formula, space group, functional, result
CeV2O6(IO3), Pbcm, r²SCAN, E(VB) − E(VB−1) in the spin channel of the valence-band maximum 0.00 eV; depth of the opposite-spin valence-band top below the VBM 0.01 eV
Rb2MnP2S6, P21/c, r2SCAN+rVV10, E(VB) − E(VB−1) in the spin channel of the valence-band maximum 0.00 eV